* FeCo3Ni3 [P63/m]: DFT (r2SCAN) formation energy per atom -0.1 eV/atom
* ZnTeO4 [F-43m]: DFT (r2SCAN) ρ 2.73 g/cm3, formation energy with respect to competing phases 293 meV/atom, atomization energy per atom 3.48 eV/atom
* ZrTiCu [I4mm]: DFT (r2SCAN) bulk elastic modulus 122 GPa
* (10-12) ThCu2Sn surface [P63/mmc]: DFT (r2SCAN) work function 3.6 eV